DFT results

Calculations on Ga3ZnLa4 in I4/mmm, #139 with DFT (r2SCAN) yield an interband ε2 (0.5 eV) of 22, an interband ε2 (0.75 eV) of 24, an interband ε2 (1 eV) of 39, an interband ε2 (1.25 eV) of 43, an interband ε2 (1.5 eV) of 36 and an interband ε2 (2 eV) of 24.

With r2SCAN+rVV10, we obtain for Bi2Ga2Cs in I4/mmm, #139 an interband ε2 (3 eV) of 9.6 and an interband ε2 (5 eV) of 8.6.

With DFT (r2SCAN), we obtain for Sr2Mg12Ag5 in R-3m an interband ε2 (3 eV) of 6.0 and an interband ε2 (5 eV) of 1.9.

Calculations on Pd3La4Te8 in P-4m2, #115 with r2SCAN+rVV10 yield an interband ε2 (0.5 eV) of 5.5, an interband ε2 (0.75 eV) of 5.2, an interband ε2 (1 eV) of 6.6, an interband ε2 (1.25 eV) of 5.4, an interband ε2 (1.5 eV) of 6.4 and an interband ε2 (2 eV) of 13.

Calculations on Al9La3Ge2 in Immm, #71 with DFT (r2SCAN) yield an interband ε2 (3 eV) of 17 and an interband ε2 (5 eV) of 6.4.

With DFT (r2SCAN), we obtain for Pb3CuY5 in P63/mcm, #193 an interband ε2 (3 eV) of 10 and an interband ε2 (5 eV) of 9.8.

With DFT (r2SCAN), we obtain for Ta4ScB6 in Cmmm, #65 an interband ε2 (0.5 eV) of 45, an interband ε2 (0.75 eV) of 35, an interband ε2 (1 eV) of 32, an interband ε2 (1.25 eV) of 30, an interband ε2 (1.5 eV) of 25 and an interband ε2 (2 eV) of 18.

With DFT (r2SCAN), we obtain for Pt4Nb9Ge in I4/mcm, #140 an interband ε2 (0.5 eV) of 107, an interband ε2 (0.75 eV) of 88, an interband ε2 (1 eV) of 61, an interband ε2 (1.25 eV) of 45, an interband ε2 (1.5 eV) of 36 and an interband ε2 (2 eV) of 32.

With r2SCAN+rVV10, we obtain for Ba2GeBiAs in P21/m, #11 an interband ε2 (3 eV) of 10 and an interband ε2 (5 eV) of 7.4.

With DFT (r2SCAN), we obtain for TaNbGe2As2 in P4mm an interband ε2 (3 eV) of 22 and an interband ε2 (5 eV) of 21.

Calculations on PtY8Se4S3 in R-3m, #166 with DFT (r2SCAN) yield an interband ε2 (3 eV) of 3.4 and an interband ε2 (5 eV) of 6.5.

With DFT (r2SCAN), we obtain for InPtMg6 in R-3m, #166 an interband ε2 (3 eV) of 9.6 and an interband ε2 (5 eV) of 3.0.

Calculations on Al4Au4Ba in I4/m, #87 with DFT (r2SCAN) yield an interband ε2 (3 eV) of 13 and an interband ε2 (5 eV) of 5.4.

With DFT (r2SCAN), we obtain for MgPt2P in Pnma an interband ε2 (0.5 eV) of 43, an interband ε2 (0.75 eV) of 25, an interband ε2 (1 eV) of 26, an interband ε2 (1.25 eV) of 23, an interband ε2 (1.5 eV) of 18 and an interband ε2 (2 eV) of 11.

With DFT (r2SCAN), we obtain for Zr6IrPt in I4/mmm an interband ε2 (3 eV) of 12 and an interband ε2 (5 eV) of 10.

Calculations on Zn2Au3Ca in Cmcm, #63 with DFT (r2SCAN) yield an interband ε2 (3 eV) of 7.0 and an interband ε2 (5 eV) of 5.5.

With DFT (r2SCAN), we obtain for Au3PdBa2Ge4 in P-4m2, #115 an interband ε2 (0.5 eV) of 59, an interband ε2 (0.75 eV) of 29, an interband ε2 (1 eV) of 32, an interband ε2 (1.25 eV) of 23, an interband ε2 (1.5 eV) of 16 and an interband ε2 (2 eV) of 13.

Calculations on PtTeS in P3m1, #156 with r2SCAN+rVV10 yield an interband ε2 (0.5 eV) of 5.0, an interband ε2 (0.75 eV) of 15, an interband ε2 (1 eV) of 30, an interband ε2 (1.25 eV) of 51, an interband ε2 (1.5 eV) of 32 and an interband ε2 (2 eV) of 25.

With DFT (r2SCAN), we obtain for IrPtZn4Si2 in P-6m2 an interband ε2 (0.5 eV) of 20, an interband ε2 (0.75 eV) of 13, an interband ε2 (1 eV) of 9.0, an interband ε2 (1.25 eV) of 8.1, an interband ε2 (1.5 eV) of 12 and an interband ε2 (2 eV) of 12.

Calculations on Sn2Pd2ZrSc in R3m, #160 with DFT (r2SCAN) yield an interband ε2 (0.5 eV) of 30, an interband ε2 (0.75 eV) of 11, an interband ε2 (1 eV) of 4.6, an interband ε2 (1.25 eV) of 2.8, an interband ε2 (1.5 eV) of 6.1 and an interband ε2 (2 eV) of 13.

Calculations on Y6BSe3S2 in C2/m, #12 with DFT (r2SCAN) yield an interband ε2 (3 eV) of 3.8 and an interband ε2 (5 eV) of 6.4.

With DFT (r2SCAN), we obtain for Ga3Ir2NiZr3 in P-62m, #189 an interband ε2 (3 eV) of 19 and an interband ε2 (5 eV) of 13.

Calculations on HfRh3 in Pm-3m with DFT (r2SCAN) yield an interband ε2 (0.5 eV) of 30, an interband ε2 (0.75 eV) of 30, an interband ε2 (1 eV) of 58, an interband ε2 (1.25 eV) of 46, an interband ε2 (1.5 eV) of 36 and an interband ε2 (2 eV) of 17.

Calculations on Ba2RhIrIn4 in Amm2 with DFT (r2SCAN) yield an interband ε2 (0.5 eV) of 45, an interband ε2 (0.75 eV) of 38, an interband ε2 (1 eV) of 30, an interband ε2 (1.25 eV) of 24, an interband ε2 (1.5 eV) of 20 and an interband ε2 (2 eV) of 13.